[r2SCAN on HSE06 geometries] alpha-quartz silicon dioxide, (P_Si–P_Si) defect complex, charge +1, spin 1/2, about C1 symmetry, nucleus: O with 1 P at 1.56 Å and 1 Si at 1.65 Å, 1.56 Å from the atom with the most spin (remark: this charge is never the stable one; in a test radical the isotropic part was over 25% off the all-electron value): isotropic ¹⁷O hyperfine constant A_iso = -31.3 MHz, anisotropic part b of the ¹⁷O hyperfine interaction (A∥ = a_iso + 2b) = -7.47 MHz
[LAK on r2SCAN geometries] amorphous-phase InGaZnO4, O atom (bonded to 1 In, 1 Ga and 2 Zn at 1.97 to 2.21 Å), quenched structure 6, no defects (remark: such values missed their lab check; a learned potential made the glass): ¹⁷O quadrupolar coupling constant C_Q = 1.40 MHz
[ωB97M-V//ωB97X-D3(BJ)] gaseous SiMe2(OH)2, name: dihydroxydimethylsilane (remark: not checked against measurements): vertical ionisation energy (VIE) = 10.54 eV, adiabatic ionization energy = 9.56 eV
[r²SCAN] amorphous In-Ga-Zn oxide (In:Ga:Zn = 1:3:2), O atom (bonded to 1 In, 2 Ga and 1 Zn; 3.83 Å from the defect) at an O vacancy holding one H (charge -1; as H on metal; the missing O was bonded to 1 Ga and 3 Zn; nearest metals Ga at 1.6 Å, Zn at 1.6 Å, Ga at 2.0 Å, Ga at 3.2 Å and Ga at 3.3 Å) (remark: not checked against measurements; a learned potential made the glass; it may ionize in a larger cell; metals trap two of the electrons, and in HSE06 such forms are almost never as stable as charge +1; without the cell's charged background, about 0.2 eV higher per unit of positive charge; with the core hole its sign may differ): initial-state chemical shift of the O 1s binding energy from its mean in the defect-free film = 0.02 eV, O 1s BE shift (initial state only, same atom, defective minus pristine) = 0.01 eV
[r2SCAN on r2SCAN+rVV10 geometries] amorphous HfO2 surface with OH at an areal density of 6.7 nm⁻², intact adsorbed acetone, coverage = 0.84/nm2 (remark: one small patch, and a learned potential made the glass; a bond of the surface opens): E_vac(with adsorbate) − E_vac(without adsorbate) = 0.15 eV
[rev-vdW-DF2] NH3 adsorbed on Mo(110) with a precoverage of 4.5 N(CH3)2 nm⁻², cell cross-section 1.12 nm^2 (remark: the layer rearranges into a higher form than its reference, and a lower one may exist): shortest adsorbate-to-substrate N–Mo bond distance = 2.31 angstrom, longest nitrogen-hydrogen bond length in the adsorbate = 1.03 angstrom
[harmonic transition-state theory on r2SCAN+rVV10//rev-vdW-DF2] elementary step CH3C(C)CHC(C)CH2* + * → CH3C(C)CH* + CH2CC* on Ru(10-15) (remark: the same calculation in rev-vdW-DF2 missed its lab check on barriers): base-10 logarithm of the forward reaction rate constant in s⁻¹ at 200 °C = -0.1, base-10 logarithm of the forward reaction rate constant in s⁻¹ at 300 °C = 2.3, base-10 logarithm of the forward reaction rate constant in s⁻¹ at 400 °C = 4.0, log₁₀(k_−1/s⁻¹), reverse step, per site with θ = 1 for each reacting adsorbate, T = 300 °C = 2.9
[scalar-relativistic Hartree-Fock] isolated neutral He–Mo atom pair, most stable electronic state found within the spin-unrestricted approach (remark: unlike r2SCAN's): 2M_S at R = 0.45 Å = 4, 2M_S at R = 0.5 Å = 4, 2M_S at R = 0.6 Å = 4, 2M_S at R = 0.7 Å = 4, 2M_S at R = 0.8 Å = 4, 2M_S at R = 1.3 Å = 6